amorphous Al2O3 on amorphous InGaZn4O7, Zn atom (bonded to 1 N at 1.90 Å and 3 O at 1.96 to 2.18 Å; bonded to the added N; 0.1 Å into the amorphous Al2O3 from the interface) at an O vacancy with 2 N in place of 2 O beside it (charge 0; 0.7 Å into the amorphous Al2O3 from the interface) in a stack by HSE06 ΔSCF (remark: atoms' shifts narrowly missed their lab check; one small model of the interface; includes a wider rearrangement of the stack; atoms move off their sites; includes this model's interface dipole) -> Zn 2p XPS peak shift toward higher binding energy from the average position inside the amorphous InGaZn4O7 before the defect is introduced 0.41 eV
wurtzite ZnO in P63mc, Mo on Zn's site, charge +3, spin 1/2, about Cs symmetry by HSE06 -> total spin population on the Mo atoms 0.79 electrons, total spin population on the O atoms 0.18 electrons, total spin population on the Zn atoms 0.03 electrons
HfO2 (orthorhombic, Pca21, polar) with 1.56% of the anions replaced by Se, stress-free, Hf32O63Se cell, lowest unconstrained path found for polarization reversal in 32 formula units by HSE06 on r²SCAN+rVV10 geometries -> theoretical band gap (at the transition state) 4.5 eV
wurtzite ZnO with substitutional Na on 8.33% of cations, charge-compensated by O vacancies on 4.17% of the O sublattice, stress-free, one quasi-random Zn44Na4O46 cell by r²SCAN+rVV10 -> effective coordination number around Zn 3.9, mean bond distance of Zn to its bonded neighbours 1.960 Å, effective coordination number around Na 3.4, mean bond distance of Na to its bonded neighbours 2.195 Å, effective coordination number around O 3.9, mean bond distance of O to its bonded neighbours 1.968 Å
InN (indium(III) nitride) in P63mc, wurtzite structure, in shear on (0001) along [1-100], other stresses relaxed by r2SCAN -> strain normal to the shear plane at 1.4% shear strain 0.0 %, strain normal to the shear plane at 3.5% shear strain 0.0 %, strain normal to the shear plane at 7% shear strain 0.2 %, strain normal to the shear plane at 10.5% shear strain 0.3 %, strain normal to the shear plane at 14% shear strain 0.5 %, strain normal to the shear plane at 17.5% shear strain 0.7 %
fluorine-passivated Si(100)-2×1 surface with a single F on every dimer atom, N atom (in C6H16NSi; bonded to 2 C and Si) of reacted SiH3(NiPr2) (split into C6H16FNSi (with F from the slab, with no bond to the surface) and H (on Si)), coverage 0.85 per nm² by r²SCAN ΔSCF on r²SCAN+rVV10 geometries (remark: its lab check passed, but had no case like this; other products may be lower) -> binding energy Eb of the nitrogen 1s level with respect to the vacuum level of the surface without adsorbates (calibrated to one measured line) 403.77 eV
Ge (germanium), substitutional S dopant paired with a substitutional Al dopant, net spin 1 μB at charge 0 and 0 μB at charge -1 by DD-r²SCAN (remark: it has rearranged away from the named sites; from an extrapolated curve; such values missed their lab check) -> ΔE_rel at q = 0, initial geometry q = -1 0.58 eV
Ru in P63/mmc, cleavage through a sheet of Pd on Ru sites in the (0001) plane, 3.95 Pd per nm² or 1 per 4 primitive cells of the plane, neutral cell, cut between atomic planes 2.13 Å apart by r2SCAN -> decohesion stress at 2.2 Å opening without atomic relaxation 6.69 GPa
bare TiN(100), ordered monolayer of the alcohol C12H26O (R-OH → RO* + ½ H2, R = dodecyl), 4.48 molecules per nm², 2 per cell by optB88-vdW on rev-vdW-DF2 geometries (remark: this kind of calculation missed its lab check; such changes were mostly too negative; noisy by about 0.05 eV) -> coating-induced work function change 0.14 eV
N on O's site with added H near the interface of amorphous Al2O3 on amorphous InGaZnO4, 0.6 Å into the amorphous InGaZnO4 from interface 2 by HSE06 (remark: one site in one model; a metastable level; the glass itself may hold the carrier; the passivant doesn't stay bonded at the defect; includes a wider rearrangement of the stack; an unsure charge correction; this method missed its lab check) -> thermodynamic charge-state transition energy (+6/+5) measured from the valence band top of amorphous InGaZnO4 1.98 eV, thermodynamic charge-state transition energy (+4/+3) measured from the valence band top of amorphous InGaZnO4 2.26 eV, thermodynamic charge-state transition energy (+3/+2) measured from the valence band top of amorphous InGaZnO4 0.90 eV
nitrided SiO2 film on a 4H-SiC(11-20) substrate, Si atom (bonded to 1 H at 1.79 Å and 3 C at 1.83 to 1.86 Å; bonded to the added H; 3.9 Å into the 4H-SiC from the interface) at interstitial H (charge +1; 3.3 Å into the 4H-SiC from the interface) in a stack by PBEsol ΔSCF on HSE06 geometries (remark: atoms' shifts narrowly missed their lab check; one small model of the interface; the frozen core made Si's shifts 12% too large in test molecules) -> Si 2p binding energy shift with respect to the average in the interior of defect-free 4H-SiC 1.05 eV, silicon 2p chemical shift excluding final-state screening, referred to the average photoemission line inside the defect-free SiC (4H polytype) 1.09 eV, final-state (FS) part of the silicon 2p photoemission line shift from the interior average of the 4H-SiC in the absence of the defect -0.04 eV
dried amorphous SiO2, with strained, exposed Si and 1.4 free OH per nm², surface O atom (bonded to 2 Si, and to Sn of the adsorbate; 0.7 Å below the adsorbate-free surface's top heavy atom) beside intact adsorbed Sn(NMe2)4, coverage 0.69 per nm² by r²SCAN on r²SCAN+rVV10 geometries (remark: one small patch, and a learned potential made the glass; the surface is metastable, as it has a lower form) -> atoms-in-molecules (AIM) charge on O in the ground state -1.50 e, Bader charge on O in the core-hole state, including the charge of the hole -0.91 e